Calculated properties

When the reaction of H₂SO₄ with SiF₃–OSi(OH)₃ (model compound for SiO₂) that cleaves the Si–O linkage in aqueous solution (3 more waters included explicitly, 1 mol dm⁻³ etchant with its components already associated, proceeds associatively) is calculated with ωB97M-V/SMD//B3LYP-D4 (remark: this method missed its lab check; no saddle was found, so a constrained structure stands in for it), the first transition-state free energy referenced to the reactants at infinite separation (silicon–oxygen bond formation, 25 °C) is 36.6 kJ/mol.